4H-SiC, F_C–V_C pair, 4H, q = +2, C1 defect symmetry; RPBE at r²SCAN's lattice; mean distance from F to 2 Si neighbours (for the defect's F, 96-site cell, one k-point) 1.953 Å